First-principles data

* wurtzite-structure Al0.75Sc0.25N containing 8.33 at.% calcium and 8.33 at.% zirconium relative to total cations, stress-free, Al28Sc12Zr4Ca4N48 SQS supercell, one configuration, monodomain: r2SCAN+rVV10 (remark: not checked against measurements) elastic constant C11 272 GPa, elastic constant C12 147 GPa, elastic constant C13 130 GPa, elastic constant C33 190 GPa, elastic constant C44 93 GPa
* polar o-HfO2 with 6.25% of the cations replaced by Y and 1.56% of the O sites left vacant as compensation, biaxially strained (+3%) (111) film, one Hf30Y2O63 special quasi-random supercell, monodomain state, direction 1 the long axis and direction 3 the polar axis, with P measured from fluorite: DFT (PBEsol) (remark: not checked against measurements) elastic constant C11 200 GPa, elastic constant C22 334 GPa, elastic constant C33 340 GPa, elastic constant C23 89 GPa, elastic constant C13 39 GPa, elastic constant C12 57 GPa
* wurtzite GaN with Mg on 12.5% of the cation sites and Mo on 4.17% of the cation sites, stress-free, one quasi-random Ga40Mg6Mo2N48 cell, single domain: r2SCAN+rVV10 (remark: not checked against measurements) elastic constant C11 320 GPa, elastic constant C12 129 GPa, elastic constant C13 98 GPa, elastic constant C33 326 GPa, elastic constant C44 85 GPa
* Hf0.5Zr0.5O2 in the polar orthorhombic Pca2_1 structure with La replacing 3.12% and Gd replacing 3.12% of the cations, charge-balanced by vacancies on 1.56% of the O sites, stress-free, one Hf15Zr15LaGdO63 SQS, monodomain, 1 = long axis, 3 = polarization direction with fluorite as the nonpolar reference: DFT (PBEsol) (remark: not checked against measurements) elastic constant C11 357 GPa, elastic constant C22 357 GPa, elastic constant C33 354 GPa, elastic constant C23 119 GPa, elastic constant C13 112 GPa, elastic constant C12 141 GPa
* polar o-Hf0.5Zr0.5O2 with 3.12% of the cations replaced by Ca and 1.56% of the O sites left vacant as compensation, biaxially strained (-2%) (001) film, one Zr16Hf15CaO63 special quasi-random supercell, monodomain state, direction 1 the long axis and direction 3 the polar axis, with P measured from fluorite: r2SCAN+rVV10 (remark: not checked against measurements) elastic constant C11 439 GPa, elastic constant C22 393 GPa, elastic constant C33 416 GPa, elastic constant C23 148 GPa, elastic constant C13 144 GPa, elastic constant C12 200 GPa
* polar orthorhombic (Pca21) Hf0.5Zr0.5O2 with Ho on 6.25% of the cation sites and compensating vacancies on 1.56% of the O sites, stress-free, one quasi-random Hf15Zr15Ho2O63 cell, single domain, axis 1 the long one and 3 along the polarization as counted from fluorite: DFT (r2SCAN) (remark: not checked against measurements) elastic constant C11 354 GPa, elastic constant C22 384 GPa, elastic constant C33 382 GPa, elastic constant C23 127 GPa, elastic constant C13 108 GPa, elastic constant C12 140 GPa
* wurtzite GaN with Sb on 16.7% of the cation sites, stress-free, one quasi-random Ga40Sb8N48 cell, single domain: DFT (PBEsol) (remark: not checked against measurements; the gap is narrow, which makes responses unsure) elastic constant C11 275 GPa, elastic constant C12 104 GPa, elastic constant C13 92 GPa, elastic constant C33 287 GPa, elastic constant C44 74 GPa
* polar orthorhombic (space group No. 29) HfO2 with Si on 6.25% of cation sites, the dopants arranged to fill adjacent cation planes normal to c in turn, fully relaxed Hf30Si2O64 supercell, single-domain, x_1 along the long axis and x_3 along P, with P referenced to fluorite: DFT (LDA) (remark: not checked against measurements) elastic constant C11 363 GPa, elastic constant C22 394 GPa, elastic constant C33 403 GPa, elastic constant C23 140 GPa, elastic constant C13 123 GPa, elastic constant C12 146 GPa
* wurtzite Al0.67Sc0.33N with B on 16.7% of the cation sites, (0001) film at +2% biaxial strain, one quasi-random Al24Sc16B8N48 cell, single domain: r2SCAN+rVV10 (remark: not checked against measurements) elastic constant C11 255 GPa, elastic constant C12 127 GPa, elastic constant C13 118 GPa, elastic constant C33 171 GPa, elastic constant C44 105 GPa
* wurtzite AlN with Li on 4.17% of the cation sites and Si on 8.33% of the cation sites, stress-free, one quasi-random Al42Si4Li2N48 cell, single domain: DFT (r2SCAN) (remark: not checked against measurements) elastic constant C11 393 GPa, elastic constant C12 131 GPa, elastic constant C13 102 GPa, elastic constant C33 374 GPa, elastic constant C44 121 GPa
* wurtzite-structure AlN containing 8.33 at.% calcium and 8.33 at.% silicon relative to total cations, (0001) growth plane, +2% biaxial strain, one quasi-random Al40Ca4Si4N48 simulation cell, free of domain walls: DFT (PBEsol) (remark: not checked against measurements) elastic constant C11 302 GPa, elastic constant C12 106 GPa, elastic constant C13 107 GPa, elastic constant C33 260 GPa, elastic constant C44 104 GPa
* wurtzite ZnO with uncompensated vacancies on 4.17% of the O sites, stress-free, Zn48O46 cell, single domain: DFT (PBEsol) (remark: not checked against measurements) elastic constant C11 194 GPa, elastic constant C12 114 GPa, elastic constant C13 97 GPa, elastic constant C33 198 GPa, elastic constant C44 37 GPa
* cation-codoped polar orthorhombic ZrO2 containing In (3.12% of cation sites) and Nb (3.12% of cation sites), stress-free, one Zr30InNbO64 SQS, monodomain, 1 = long axis, 3 = polarization direction with fluorite as the nonpolar reference: hybrid DFT (HSE06) (remark: not checked against measurements) elastic constant C11 329 GPa, elastic constant C22 396 GPa, elastic constant C33 390 GPa, elastic constant C23 128 GPa, elastic constant C13 92 GPa, elastic constant C12 125 GPa
* wurtzite Al0.67Sc0.33N with 16.7% La on the cation sublattice, stress-free, Al24Sc16La8N48 SQS supercell, one configuration, monodomain: DFT (r2SCAN) (remark: not checked against measurements) elastic constant C11 209 GPa, elastic constant C12 123 GPa, elastic constant C13 114 GPa, elastic constant C33 200 GPa, elastic constant C44 71 GPa
* polar o-ZrO2 with 3.12% of the cations replaced by Ca and 1.56% of the O sites left vacant as compensation, biaxially strained (0%) (111) film, one Zr31CaO63 special quasi-random supercell, monodomain state, direction 1 the long axis and direction 3 the polar axis, with P measured from fluorite: DFT (PBEsol) (remark: not checked against measurements) elastic constant C11 350 GPa, elastic constant C22 362 GPa, elastic constant C33 359 GPa, elastic constant C23 124 GPa, elastic constant C13 113 GPa, elastic constant C12 142 GPa
* wurtzite ZnO with aluminum substituted on 8.33% of cation sites and a compensating cation-vacancy concentration of 4.17% of cation sites, stress-free, Zn42Al4O48 SQS supercell, one configuration, monodomain: DFT (PBEsol) (remark: not checked against measurements) elastic constant C11 186 GPa, elastic constant C12 108 GPa, elastic constant C13 95 GPa, elastic constant C33 194 GPa, elastic constant C44 36 GPa
* wurtzite GaN with Li on 12.5% of the cation sites and P on 12.5% of the cation sites, stress-free, one quasi-random Ga36Li6P6N48 cell, single domain: hybrid DFT (HSE06) (remark: not checked against measurements) elastic constant C11 288 GPa, elastic constant C12 102 GPa, elastic constant C13 79 GPa, elastic constant C33 297 GPa, elastic constant C44 84 GPa
* wurtzite GaN with 33.3% Sc on the cation sublattice, stress-free, Ga32Sc16N48 SQS supercell, one configuration, monodomain: DFT (PBEsol) (remark: not checked against measurements) elastic constant C11 273 GPa, elastic constant C12 137 GPa, elastic constant C13 120 GPa, elastic constant C33 222 GPa, elastic constant C44 73 GPa
* Pca2_1 HfO2:Ta with 12.5% Ta and 3.12% charge-compensating vacancies, both on the cation sublattice, stress-free, one Hf27Ta4O64 SQS, monodomain, 1 = long axis, 3 = polarization direction with fluorite as the nonpolar reference: DFT (PBEsol) (remark: not checked against measurements) elastic constant C11 364 GPa, elastic constant C22 363 GPa, elastic constant C33 358 GPa, elastic constant C23 115 GPa, elastic constant C13 106 GPa, elastic constant C12 136 GPa
* wurtzite-structure AlN containing 16.7 at.% magnesium and 16.7 at.% hafnium relative to total cations, (0001) growth plane, -3% biaxial strain, one quasi-random Al32Mg8Hf8N48 simulation cell, free of domain walls: DFT (PBEsol) (remark: not checked against measurements) elastic constant C11 319 GPa, elastic constant C12 158 GPa, elastic constant C13 122 GPa, elastic constant C33 288 GPa, elastic constant C44 72 GPa
* wurtzite GaN with Be on 12.5% of the cation sites and Ti on 12.5% of the cation sites, stress-free, one quasi-random Ga36Be6Ti6N48 cell, single domain: hybrid DFT (HSE06) (remark: not checked against measurements) elastic constant C11 342 GPa, elastic constant C12 134 GPa, elastic constant C13 109 GPa, elastic constant C33 331 GPa, elastic constant C44 94 GPa
* polar o-Hf0.5Zr0.5O2 with 12.5% of the cations replaced by Gd and 3.12% of the O sites left vacant as compensation, biaxially strained (-2%) (111) film, one Hf14Zr14Gd4O62 special quasi-random supercell, monodomain state, direction 1 the long axis and direction 3 the polar axis, with P measured from fluorite: DFT (PBEsol) (remark: not checked against measurements) elastic constant C11 361 GPa, elastic constant C22 378 GPa, elastic constant C33 379 GPa, elastic constant C23 141 GPa, elastic constant C13 136 GPa, elastic constant C12 158 GPa
* polar o-ZrO2 with 6.25% of the cations replaced by Sr and 3.12% of the O sites left vacant as compensation, biaxially strained (0%) (111) film, one Zr30Sr2O62 special quasi-random supercell, monodomain state, direction 1 the long axis and direction 3 the polar axis, with P measured from fluorite: DFT (PBEsol) (remark: not checked against measurements) elastic constant C11 327 GPa, elastic constant C22 328 GPa, elastic constant C33 332 GPa, elastic constant C23 113 GPa, elastic constant C13 108 GPa, elastic constant C12 133 GPa
* wurtzite-structure AlN containing 8.33 at.% calcium and 4.17 at.% vanadium relative to total cations, stress-free, Al42Ca4V2N48 SQS supercell, one configuration, monodomain: DFT (PBEsol) (remark: not checked against measurements) elastic constant C11 322 GPa, elastic constant C12 132 GPa, elastic constant C13 115 GPa, elastic constant C33 282 GPa, elastic constant C44 95 GPa
* wurtzite-structure GaN containing 25 at.% magnesium and 25 at.% hafnium relative to total cations, stress-free, Ga24Mg12Hf12N48 SQS supercell, one configuration, monodomain: DFT (LDA) (remark: not checked against measurements) elastic constant C11 260 GPa, elastic constant C12 133 GPa, elastic constant C13 120 GPa, elastic constant C33 169 GPa, elastic constant C44 74 GPa
* wurtzite-structure AlN containing 12.5 at.% gallium and 12.5 at.% lutetium relative to total cations, stress-free, Al36Ga6Lu6N48 SQS supercell, one configuration, monodomain: r2SCAN+rVV10 (remark: not checked against measurements) elastic constant C11 343 GPa, elastic constant C12 139 GPa, elastic constant C13 119 GPa, elastic constant C33 313 GPa, elastic constant C44 101 GPa
* wurtzite ZnO with Li on 16.7% of the cation sites and Y on 16.7% of the cation sites, stress-free, one quasi-random Zn32Li8Y8O48 cell, single domain: DFT (PBEsol) (remark: not checked against measurements) elastic constant C11 146 GPa, elastic constant C12 97 GPa, elastic constant C13 83 GPa, elastic constant C33 149 GPa, elastic constant C44 36 GPa
* polar orthorhombic (Pca21) ZrO2 with Y on 6.25% of the cation sites, Si on 3.12% of the cation sites and compensating vacancies on 1.56% of the O sites, stress-free, one quasi-random Zr29Y2SiO63 cell, single domain, axis 1 the long one and 3 along the polarization as counted from fluorite: DFT (PBEsol) (remark: not checked against measurements) elastic constant C11 318 GPa, elastic constant C22 355 GPa, elastic constant C33 355 GPa, elastic constant C23 123 GPa, elastic constant C13 110 GPa, elastic constant C12 131 GPa
* wurtzite-structure AlN containing 8.33 at.% lithium and 16.7 at.% silicon relative to total cations, stress-free, Al36Si8Li4N48 SQS supercell, one configuration, monodomain: r2SCAN+rVV10 (remark: not checked against measurements) elastic constant C11 382 GPa, elastic constant C12 127 GPa, elastic constant C13 98 GPa, elastic constant C33 370 GPa, elastic constant C44 116 GPa
* polar o-ZrO2 with 3.12% of the cations replaced by Ba and 1.56% of the O sites left vacant as compensation, biaxially strained (-3%) (111) film, one Zr31BaO63 special quasi-random supercell, monodomain state, direction 1 the long axis and direction 3 the polar axis, with P measured from fluorite: DFT (LDA) (remark: not checked against measurements) elastic constant C11 426 GPa, elastic constant C22 364 GPa, elastic constant C33 317 GPa, elastic constant C23 118 GPa, elastic constant C13 144 GPa, elastic constant C12 190 GPa
* wurtzite Al0.67Sc0.33N with 8.33% B on the cation sublattice, (0001) growth plane, +2% biaxial strain, one quasi-random Al28Sc16B4N48 simulation cell, free of domain walls: DFT (r2SCAN) (remark: not checked against measurements) elastic constant C11 285 GPa, elastic constant C12 133 GPa, elastic constant C13 119 GPa, elastic constant C33 166 GPa, elastic constant C44 111 GPa
* wurtzite Zn0.67Mg0.33O with Sr on 8.33% of the cation sites, stress-free, one quasi-random Zn28Mg16Sr4O48 cell, single domain: DFT (LDA) (remark: not checked against measurements) elastic constant C11 187 GPa, elastic constant C12 117 GPa, elastic constant C13 104 GPa, elastic constant C33 172 GPa, elastic constant C44 38 GPa